Computed values

[r²SCAN] InGaZnO4 in a low-density amorphous state at 5.53 g/cm³, In atom (bonded to 6 O at 2.11 to 2.34 Å), melt-quench model no. 8, without defects (remark: such values missed their lab check, which had only other elements; a learned potential made the glass; the sign means little, as η is near 1): QCC C_Q for In-115 = -204 MHz, quadrupolar asymmetry parameter ηQ = 0.94